{"formula": "gas-phase reaction BMe2(iPr) → BMe2 + iPr", "xc": "a collision-limit estimate on r2SCAN-D4//PBE0-D3(BJ)", "remark": "not checked against measurements", "log10 of an upper bound on the high-pressure rate constant in s⁻¹ at 200 °C": -19.9, "log10 of an upper bound on the high-pressure rate constant in s⁻¹ at 300 °C": -12.9, "log10 of an upper bound on the high-pressure rate constant in s⁻¹ at 400 °C": -8.0}
{"formula": "the reaction BH2N(C(CH3)(NCH3))(CH3)* → Me-amd* + BH2* on Ni(111)", "case": "Me-amd: N,N'-dimethylacetamidinate", "xc": "r2SCAN+rVV10//rev-vdW-DF2", "remark": "the same calculation in rev-vdW-DF2 missed its lab check", "forward barrier Ea,fwd, referenced to the adsorbed reactant [eV]": 0.93, "apparent activation energy relative to the gas-phase reactant [eV]": -1.92}
{"formula": "Si(001)-2×1 without spectator adsorbates", "case": "band of the Si-H stretch of SiH bonded to three Si (2 modes per cell) at the reacting site before the step H* + H* → H2(g) (at the two atoms of one dimer (Si-H and Si-H)), 2.4 nm² cell", "xc": "r2SCAN+rVV10", "harmonic vibrational frequency (intensity-weighted average) [cm^-1]": 2165, "fundamental frequency in the Morse oscillator model [cm^-1]": 2085, "harmonic wavenumber ν̃ of the deuterated analogue (D instead of H) [cm^-1]": 1558}
{"formula": "polar orthorhombic (Pca21) Hf0.25Zr0.75O2 with uncompensated vacancies on 3.12% of the O sites", "case": "stress-free, one quasi-random Zr24Hf8O62 cell", "xc": "r2SCAN+rVV10", "effective coordination number around Hf": 6.7, "mean bond length of hafnium atoms [Å]": 2.128, "effective coordination number around Zr": 6.5, "mean bond length of zirconium atoms [Å]": 2.144, "effective coordination number around O": 3.4, "mean bond length of oxygen atoms [Å]": 2.138}